With r2SCAN molecular dynamics, we obtain for one impact of a neutral 25 eV Ar atom on Cl-Si(100)(2×1) with one Si-Cl bond on each dimer atom (incident along the normal, on a line that passes 1.91 Å from Si 1.2 Å below the top and 0.14 Å from Si 2.5 Å below the top, slab at 0 K) (remark: the slab is thin for this impact; one trajectory, not a mean) a largest depth attained by Ar along the inward normal from the uppermost host atom (negative above it) of 4.11 Å.